Compound  Space group  Case  Method  Hole conductivity effective mass (directional harmonic mean) [m_0]  E_strain [meV atom⁻¹]  Longitudinal stress in uniaxial tension (+) or compression (−) [GPa]
Hf2Zr2S7Se  P3m1  +2% uniaxial strain along [0001]  rev-vdW-DF2  0.295  0.809  0.668